Computed values

| crystal | theory | result |
|---|---|---|
| Pt–ZnS–Si(110) junction with 3 atomic planes of ZnS | Our DFT code (LDA) | n-type SBH 0.937 eV; log10 DOS at mid-gap 13.12 per eV and cm²; work of separation W_sep 1.44 J/m²; Schottky pinning parameter S 0.23 |
| type-B CoSi2 on silicon doped at 3 × 10²⁰ cm⁻³ with arsenic occupying 1/3 of the sites in plane 2 | Our DFT code (LDA) | n-type SBH 0.113 eV; work of separation W_sep 3.16 J/m²; depth of the Fermi level in the slab's own bands 0.00 eV; log₁₀ ρ_c (n-type) -9.32 Ω cm² |
| A-type NiSi2/Si (Pt first, 1/3 P in plane 0, doping 3 × 10²⁰ cm⁻³) | Our DFT code (LDA) | n-type SBH 0.209 eV; work of separation W_sep 2.47 J/m²; depth of the Fermi level in the slab's own bands 0.00 eV; log10 of ρ_c for the p-type contact -8.88 Ω cm² |
| Zr3Si5 on Si, 1/3 Al in plane 2, doped to 3 × 10²⁰ cm⁻³ | Our DFT code (PBE) | n-type SBH 0.183 eV; work of separation W_sep 2.50 J/m²; depth of the Fermi level in the slab's own bands 0.00 eV; log10 of ρ_c for the p-type contact -8.70 Ω cm² |
| La contact to GaP(110) with 2 monolayers of interfacial AlP | Our DFT code (r²SCAN) | n-type SBH 1.21 eV |
| Y3Si5 on Si, Lu first, doped to 3 × 10²⁰ cm⁻³ | VASP (PBE) | n-type SBH 0.00351 eV; depth of the Fermi level in the slab's own bands 0.00 eV; log10 of ρ_c for the p-type contact -8.40 Ω cm² |